crystal & space group & case & theory & hole mass (harmonic mean over directions) [m_e] & energy relative to the unstrained cell [meV/atom] & mean in-plane stress, positive in tension [GPa] \\
\hline
TiSi$_{3}$C$_{4}$ & P$\bar{4}$m2, #115 & +1% biaxial strain in the (001) plane & GFN1-xTB (tight binding) & 1.300 & 2.097 & 2.948 \\